DFT (PBEsol) run on PbSiGe2 in P3m1, on the lattice of SnSiGe2 finished: density of states within about 0.4 eV of the Fermi energy = 0.158 states/eV per atom
DFT (PBEsol) run on Mn3GaN in P4/mmm (remark: not the ground state; doubtful: the cells may be in different spin or electronic states, so their differences needn't come from the stated change) finished: density of states within about 0.4 eV of the Fermi energy = 0.914 states/eV per atom, largest on-site spin moment = 1.515 μ_B [measured: Mn3GaN (cubic, Pm-3m): ordered moment 2.34 μB (for Mn, 4.2 K)]
DFT-LDA run on NbTaTiO₆ in C2/m, monoclinic finished: density of states within about 0.4 eV of the Fermi energy = 0.343 states/eV per atom
DFT (PBEsol) run on MoB₂ in P6₃/mmc, hexagonal finished: density of states within about 0.4 eV of the Fermi energy = 0.279 states/eV per atom
r2SCAN meta-GGA run on Ta₅Zr₂TiSi₄ in Cmm2, orthorhombic, -1% uniaxial strain along [010] finished: density of states within about 0.4 eV of the Fermi energy = 0.551 states/eV per atom, E_strained − E_unstrained = 1.462 meV/atom, stress along the uniaxial loading direction (positive for tension) = -2.996 GPa
DFT (PBEsol) run on Ni₂Pt₃Fe in P2/m, monoclinic finished: density of states within about 0.4 eV of the Fermi energy = 1.223 states/eV per atom, spin polarization ratio near the Fermi energy = -31.17 %, largest on-site spin moment = 2.911 μ_B
DFT-LDA run on Ti₂GeSi₃ in P2/c, monoclinic, +2% biaxial strain in the (001) plane, other dimensions held finished: density of states within about 0.4 eV of the Fermi energy = 0.360 states/eV per atom
PBE+D3(BJ) run on ReTi₃S₅Se₃ in P3m1, trigonal finished: density of states within about 0.4 eV of the Fermi energy = 0.469 states/eV per atom
BLYP+U run on HgNiF₃ in Pm3̄m, cubic, spins ferromagnetic finished: density of states within about 0.4 eV of the Fermi energy = 0.343 states/eV per atom, spin polarization ratio near the Fermi energy = 1.43 %, largest on-site spin moment = 1.895 μ_B
LAK run on Ti₂TaBa₃O₉ in P4/mmm, tetragonal (remark: doubtful) finished: density of states within about 0.4 eV of the Fermi energy = 0.203 states/eV per atom
GFN1-xTB (tight binding) run on ReMo₃S₈ in P6̄m2, hexagonal, at 1 GPa (remark: doubtful: it relaxed to a cell whose proportions differ from the given one's by over 8%) finished: density of states within about 0.4 eV of the Fermi energy = 0.205 states/eV per atom
LDA (VWN) run on NbZr₂HfO₈ in P4̄m2, tetragonal (remark: doubtful) finished: density of states within about 0.4 eV of the Fermi energy = 0.252 states/eV per atom